With DFT (r2SCAN), we obtain for Al-site Cu at the commensurate RuAl(110)/TaN(0001) heterointerface, with TaN in the WC structure type and Ta-terminated (1 solute per 1.51 nm², 6:10 surface unit cell match, twist angle 24.7°, TaN strain 1.6% and -0.5%) (remark: not checked against measurements; an idealized interface, with no sites tried inside the TaN) a ΔE_seg for the lowest-energy segregation site, bulk RuAl substitutional reference (negative = attractive) of -0.46 eV.
With RPBE, we obtain for Mo substituting for Ru at the coincidence interface of RuAl(110) with O-terminated α-quartz SiO2(0001) (one solute atom per 1.26 nm², matched at 10:6 surface cells, rotated by 0°, SiO2 strained by 1.1% and -1%) (remark: not checked against measurements; an idealized interface, with no sites tried inside the SiO2; the partner has distorted; the host has moments that may be an artifact; the interface was relaxed in a higher electronic state) a ΔE_seg for the lowest-energy segregation site, bulk RuAl substitutional reference (negative = attractive) of -2.02 eV.